BaSrZnTeO₆ (F4̄3m, cubic) / LDA+U (remark: doubtful) / mean electronic relative permittivity 4.442 / long-wavelength refractive index (mean over directions) 2.108
Hg3PbS3Te (Pmn21) / GGA-PBEsol (remark: doubtful) / mean electronic relative permittivity 11.22 / long-wavelength refractive index (mean over directions) 3.349